Simulation summary

Task: estimate the DFT (LDA) result for Ni2Sb (Pnma, #62) (compare: mixture).
Answer: volume V calculated within the local density approximation (LDA) 13.28 Å^3/atom and E_f (LDA) -0.109 eV atom⁻¹